With r²SCAN with HSE06's shift, we obtain for amorphous Nb28Hf22Te50 oxide (remark: a learned potential made the glass) a computed Tauc gap of 3.68 eV and a refractive index at 633 nm of 2.135.

With r²SCAN with HSE06's shift, we obtain for amorphous Si60B23Na17 oxide (remark: a learned potential made the glass) a computed Tauc gap of 6.96 eV and a refractive index at 633 nm of 1.481.

With r²SCAN with HSE06's shift, we obtain for a-S11Sb56Te33 (remark: a learned potential made the glass; this method failed a lab check: Tauc gap, between like materials) a computed Tauc gap of 0.539 eV.

With r²SCAN with HSE06's shift, we obtain for a-Al2O3-B2O3-Na2O-GeO2 (26.7 mol% B2O3, 13.3 mol% Na2O and 9.5 mol% GeO2, balance Al2O3) (remark: a learned potential made the glass) a computed Tauc gap of 5.64 eV and a refractive index at 633 nm of 1.588.

Calculations on a-ZrO2-La2O3-HfO2 (17 mol% HfO2 and 13.6 mol% La2O3, balance ZrO2) with r²SCAN with HSE06's shift (remark: a learned potential made the glass) yield a computed Tauc gap of 5.18 eV and a refractive index at 633 nm of 2.144.

With r²SCAN with HSE06's shift, we obtain for a-HfO2-Al2O3-Ta2O5 (23 mol% Al2O3 and 20.9 mol% Ta2O5, balance HfO2) (remark: a learned potential made the glass) a computed Tauc gap of 5.03 eV and a refractive index at 633 nm of 2.015.

Calculations on a-Si0.9Al0.1OxNy (N/(N+O) = 0.33) with r²SCAN with HSE06's shift (remark: a learned potential made the glass) yield a computed Tauc gap of 5.89 eV and a refractive index at 633 nm of 1.687.

With r²SCAN with HSE06's shift, we obtain for a-Ge48Se23Te29 (remark: a learned potential made the glass; this method failed a lab check: Tauc gap, between like materials) a computed Tauc gap of 0.589 eV.

Calculations on a-Al2O3-TiO2 (33.3 mol% Al2O3, balance TiO2) with r²SCAN with HSE06's shift (remark: a learned potential made the glass) yield a computed Tauc gap of 4.13 eV and a refractive index at 633 nm of 2.106.

With r²SCAN with HSE06's shift, we obtain for a-As28Ge33S16Se23 (remark: a learned potential made the glass; this method failed a lab check: Tauc gap, between like materials) a computed Tauc gap of 1.19 eV.

With r²SCAN with HSE06's shift, we obtain for a-Ta2O5-TiO2-SiO2 (34.2 mol% Ta2O5 and 17.4 mol% SiO2, balance TiO2) (remark: a learned potential made the glass) a computed Tauc gap of 4.36 eV and a refractive index at 633 nm of 2.139.

With r²SCAN with HSE06's shift, we obtain for amorphous La89Si11 oxide (remark: a learned potential made the glass) a computed Tauc gap of 5.01 eV and a refractive index at 633 nm of 2.035.

With r²SCAN with HSE06's shift, we obtain for a-Hf0.93Si0.07O2 (remark: a learned potential made the glass) a computed Tauc gap of 5.53 eV and a refractive index at 633 nm of 2.045.

With r²SCAN with HSE06's shift, we obtain for a-Ta2O5-BaO-SiO2-ZrO2 (30.9 mol% BaO, 20.1 mol% SiO2 and 14.8 mol% ZrO2, balance Ta2O5) (remark: a learned potential made the glass) a computed Tauc gap of 5.07 eV and a refractive index at 633 nm of 1.919.

With r²SCAN with HSE06's shift, we obtain for a-SiO2-ZnO (34 mol% ZnO, balance SiO2) (remark: a learned potential made the glass) a computed Tauc gap of 4.55 eV and a refractive index at 633 nm of 1.570.

With r²SCAN with HSE06's shift, we obtain for a-Zr0.62Hf0.38O2 (remark: a learned potential made the glass) a computed Tauc gap of 5.17 eV and a refractive index at 633 nm of 2.156.

Calculations on amorphous Al2O3/Sc2O3-doped HfO2 (15.1 mol% Al2O3 and 5.4 mol% Sc2O3) with r²SCAN with HSE06's shift (remark: a learned potential made the glass) yield a computed Tauc gap of 5.59 eV and a refractive index at 633 nm of 2.010.

Calculations on a-La0.85Al0.09Si0.06O1.53 with r²SCAN with HSE06's shift (remark: a learned potential made the glass) yield a computed Tauc gap of 5.19 eV and a refractive index at 633 nm of 2.019.

With r²SCAN with HSE06's shift, we obtain for amorphous B38Si34Al28 oxynitride with 44% N (remark: a learned potential made the glass) a computed Tauc gap of 5.29 eV and a refractive index at 633 nm of 1.729.

With r²SCAN with HSE06's shift, we obtain for a-Si0.9Sr0.1O1.9 (remark: a learned potential made the glass) a computed Tauc gap of 7.08 eV and a refractive index at 633 nm of 1.496.

Calculations on a-Ge30Sb34Te36 with r²SCAN with HSE06's shift (remark: a learned potential made the glass; this method failed a lab check: Tauc gap, between like materials) yield a computed Tauc gap of 0.288 eV.

Calculations on a-Si0.72Al0.28OxNy (N/(N+O) = 0.24) with r²SCAN with HSE06's shift (remark: a learned potential made the glass) yield a computed Tauc gap of 5.70 eV and a refractive index at 633 nm of 1.654.

Calculations on a-B2O3-SiO2-Al2O3 (27.6 mol% SiO2 and 12.1 mol% Al2O3, balance B2O3) with r²SCAN with HSE06's shift (remark: a learned potential made the glass) yield a computed Tauc gap of 7.51 eV and a refractive index at 633 nm of 1.485.

Calculations on a-In2O3-SnO2-Al2O3 (25.9 mol% In2O3 and 22.2 mol% Al2O3, balance SnO2) with r²SCAN with HSE06's shift (remark: a learned potential made the glass) yield a computed Tauc gap of 2.72 eV and a refractive index at 633 nm of 1.974.

With r²SCAN with HSE06's shift, we obtain for a-ZrO2-Al2O3-HfO2 (16.4 mol% HfO2 and 9.3 mol% Al2O3, balance ZrO2) (remark: a learned potential made the glass) a computed Tauc gap of 5.18 eV and a refractive index at 633 nm of 2.127.

With r²SCAN with HSE06's shift, we obtain for amorphous Nb2O5/Ta2O5-doped TiO2 (16.2 mol% Nb2O5 and 3.6 mol% Ta2O5) (remark: a learned potential made the glass) a computed Tauc gap of 4.11 eV and a refractive index at 633 nm of 2.314.

Calculations on amorphous Ge31As25Sb13Te31 with r²SCAN with HSE06's shift (remark: a learned potential made the glass; this method failed a lab check: Tauc gap, between like materials) yield a computed Tauc gap of 0.429 eV.

Calculations on amorphous Si52Al34B14 oxynitride with 5% N with r²SCAN with HSE06's shift (remark: a learned potential made the glass) yield a computed Tauc gap of 6.61 eV and a refractive index at 633 nm of 1.534.

With r²SCAN with HSE06's shift, we obtain for a-SiO2-TiO2-Li2O (21.4 mol% TiO2 and 7 mol% Li2O, balance SiO2) (remark: a learned potential made the glass) a computed Tauc gap of 4.76 eV and a refractive index at 633 nm of 1.612.

With r²SCAN with HSE06's shift, we obtain for a-SiO2-Al2O3-B2O3 (23 mol% Al2O3 and 20.9 mol% B2O3, balance SiO2) (remark: a learned potential made the glass) a computed Tauc gap of 6.86 eV and a refractive index at 633 nm of 1.526.

Calculations on a-As27Ge30Sb9Te34 with r²SCAN with HSE06's shift (remark: a learned potential made the glass; this method failed a lab check: Tauc gap, between like materials) yield a computed Tauc gap of 0.605 eV.

With r²SCAN with HSE06's shift, we obtain for a-SiO2-B2O3-BaO (14.9 mol% B2O3 and 14.9 mol% BaO, balance SiO2) (remark: a learned potential made the glass) a computed Tauc gap of 6.88 eV and a refractive index at 633 nm of 1.529.